Computed values

r²SCAN+rVV10 gives KY₂Bi₂₀Cu₁₂O₂₄Se₁₀ (P4mm) a density of 8.46 g/cm³, an E_hull (compound itself excluded from the hull) of 87 meV/atom, an E_coh per atom of 4.04 eV per atom and a DOS at the Fermi level of 0.09 per eV per atom.